{"formula": "AuNa₂", "sg": "I4/mcm", "case": "crystal structure from r2SCAN", "xc": "r2SCAN + Boltzmann transport with a constant mean free path", "remark": "this method missed its lab check; the bands' parts of the mean Hall coefficient nearly cancel, so unequal scattering could change even its sign; so anisotropic that a polycrystal's value can lie far from the mean", "apparent carrier density from the size of the mean Hall coefficient at 295 K [×10²² cm⁻³]": 3.69, "Hall mobility at 295 K per nm of mean free path [cm²/(V s)]": 1.08}
{"formula": "Cd₂Au₄Ca", "sg": "I4/mmm", "case": "crystal structure from r2SCAN", "xc": "r2SCAN + SOC + Boltzmann transport with a constant mean free path", "remark": "the same calculation in r2SCAN missed its lab check", "apparent carrier density from the size of the mean Hall coefficient at 295 K [×10²² cm⁻³]": 3.30, "Hall mobility at 295 K per nm of mean free path [cm²/(V s)]": 1.11}
{"formula": "CaF2-type Ga₂Pt", "case": "crystal structure from r2SCAN", "xc": "PBEsol + Boltzmann transport with a constant mean free path", "remark": "the same calculation in r2SCAN missed its lab check", "apparent carrier density from the size of the mean Hall coefficient at 295 K [×10²² cm⁻³]": 12.2, "Hall mobility at 295 K per nm of mean free path [cm²/(V s)]": 0.631}
{"formula": "Chevrel phase Mo₆InSe₈", "sg": "R-3", "case": "crystal structure from r2SCAN", "xc": "PBEsol + Boltzmann transport with a constant mean free path", "remark": "the same calculation in r2SCAN missed its lab check", "apparent carrier density from the size of the mean Hall coefficient at 295 K [×10²² cm⁻³]": 1.96, "Hall mobility at 295 K per nm of mean free path [cm²/(V s)]": 0.750}